Simulation summary

Q: What does r2SCAN+U give for the (010) facet of kotoite-type manganese orthoborate (top layer O, then B, 2 O and 3 Mn)?
A: The shift of the outer O atoms toward the vacuum, relative to the slab midplane is -0.52 Å.

Task: estimate the DFT (r2SCAN) result for the (110) facet of SnZnRhRu in F-43m (top layer SnZnRhRu, then SnZnRhRu).
Answer: shift of the outer Ru atoms toward the vacuum, relative to the slab midplane -0.10 Å, shift of the outer Rh atoms toward the vacuum, relative to the slab midplane -0.10 Å, shift of the outer Zn atoms toward the vacuum, relative to the slab midplane 0.03 Å and shift of the outer Sn atoms toward the vacuum, relative to the slab midplane 0.13 Å

Q: What does DFT (r2SCAN) give for the (100) surface of BaCrO4 in Pnma (ending in BaO over O)?
A: The shift of the outer Ba atoms toward the vacuum, relative to the slab midplane is -0.31 Å and the shift of the outer O atoms toward the vacuum, relative to the slab midplane is -0.30 Å.

Q: What does DFT (r2SCAN) give for the (100) facet of FeYSi<sub>2</sub> in P2<sub>1</sub>/m (top layer Y, then Si)?
A: The shift of the outer Y atoms toward the vacuum, relative to the slab midplane is -0.33 Å.

Q: What does DFT (r2SCAN) give for the (001) facet of Sn<sub>2</sub>RhCa in Cmcm (top layer Sn, then CaRh)?
A: The shift of the outer Sn atoms toward the vacuum, relative to the slab midplane is -0.09 Å.

Task: estimate the r2SCAN+rVV10 result for the (10-1) facet of KSb<sub>2</sub>Se<sub>4</sub> in P-1 (top layer K, then Se).
Answer: shift of the outer K atoms toward the vacuum, relative to the slab midplane -0.28 Å

Q: What does DFT (r2SCAN) give for the (112) surface of MoFe2B4 in Immm (ending in B over FeB)?
A: The shift of the outer B atoms toward the vacuum, relative to the slab midplane is -0.12 Å.

Task: estimate the DFT (r2SCAN) result for the (100) surface of CoAlSi in P21/m (ending in Si over Al).
Answer: shift of the outer Si atoms toward the vacuum, relative to the slab midplane -0.09 Å

Task: estimate the DFT (r2SCAN) result for the (100) surface of FeSi2 in P4/mmm (ending in half a plane of Si over Fe).
Answer: shift of the outer Si atoms toward the vacuum, relative to the slab midplane -0.06 Å

Task: estimate the DFT (r2SCAN) result for the (100) surface of HoZn3 in Pnma (ending in Zn over Zn).
Answer: shift of the outer Zn atoms toward the vacuum, relative to the slab midplane -0.25 Å

Q: What does DFT (r2SCAN) give for the (0001) facet of chromium(III) nitride (CrN) in P-6m2 (top layer half a plane of N, then Cr)?
A: The shift of the outer N atoms toward the vacuum, relative to the slab midplane is -0.24 Å.

Task: estimate the r2SCAN+rVV10 result for the (201) surface of Y4PTe3 in Cmmm (ending in Y over Y2PTe3).
Answer: shift of the outer Y atoms toward the vacuum, relative to the slab midplane -0.40 Å

Task: estimate the DFT (r2SCAN) result for the (111) surface of Y2Ti2O7 in C2/m (ending in O over O and Y).
Answer: shift of the outer O atoms toward the vacuum, relative to the slab midplane -0.09 Å

Q: What does DFT (r2SCAN) give for the (100) surface of Ca3Ni4In4 in I-43m (ending in 2 In over 2 Ni)?
A: The shift of the outer In atoms toward the vacuum, relative to the slab midplane is 0.09 Å.

Task: estimate the DFT (r2SCAN) result for the (001) surface of BaCoS2 in P-1 (ending in BaCoS2 over BaCoS2, pattern: 2 of 2 that end so).
Answer: shift of the outer Co atoms toward the vacuum, relative to the slab midplane -0.05 Å and shift of the outer Ba atoms toward the vacuum, relative to the slab midplane -0.18 Å

Q: What does DFT (r2SCAN) give for the (001) facet of Pt<sub>3</sub>RuSc<sub>4</sub> in P4/mmm (top layer half a plane of Pt, then Sc, Pt, Sc and Ru)?
A: The shift of the outer Pt atoms toward the vacuum, relative to the slab midplane is -0.25 Å.

Q: What does DFT (r2SCAN) give for the (21-31) surface of La6MoO12 in R-3 (ending in O over O and 2 O)?
A: The shift of the outer O atoms toward the vacuum, relative to the slab midplane is -0.40 Å.

Q: What does r2SCAN+rVV10 give for the (1110) facet of ordered Hg<sub>0.4</sub>Cd<sub>0.4</sub>Zn<sub>0.2</sub>Se in I-4m2 (top layer Hg<sub>2</sub>Cd<sub>2</sub>ZnSe<sub>5</sub>, then Hg<sub>2</sub>Cd<sub>2</sub>ZnSe<sub>5</sub>)?
A: The shift of the outer Cd atoms toward the vacuum, relative to the slab midplane is -0.53 Å, the shift of the outer Hg atoms toward the vacuum, relative to the slab midplane is -0.51 Å and the shift of the outer Zn atoms toward the vacuum, relative to the slab midplane is -0.62 Å.

Q: What does r2SCAN+rVV10 give for the (100) facet of TaFeTe<sub>3</sub> in P2<sub>1</sub>/m (top layer Te, then Te and Te)?
A: The shift of the outer Te atoms toward the vacuum, relative to the slab midplane is 0.02 Å.

Q: What does r2SCAN+rVV10 give for the (100) surface of HIO3 in P212121 (ending in O over H, I and O)?
A: The shift of the outer O atoms toward the vacuum, relative to the slab midplane is 0.10 Å.

Task: estimate the DFT (r2SCAN) result for the (010) facet of Zn<sub>2</sub>CoLa in Cmcm (top layer La, then 2 Zn).
Answer: shift of the outer La atoms toward the vacuum, relative to the slab midplane -0.18 Å

Task: estimate the DFT (r2SCAN) result for the (10-10) surface of Rb2NbF6 in P-3m1 (ending in RbF over 2 F).
Answer: shift of the outer F atoms toward the vacuum, relative to the slab midplane -0.03 Å and shift of the outer Rb atoms toward the vacuum, relative to the slab midplane -0.26 Å

Q: What does DFT (r2SCAN) give for the (11-1) facet of Mg<sub>3</sub>PtO<sub>8</sub>B<sub>2</sub> in C2/m (top layer O, then 2 O)?
A: The shift of the outer O atoms toward the vacuum, relative to the slab midplane is -0.16 Å.

Task: estimate the r2SCAN+U result for the (110) surface of V2SiO4 in Pnma (ending in 2 O over SiO).
Answer: shift of the outer O atoms toward the vacuum, relative to the slab midplane -0.41 Å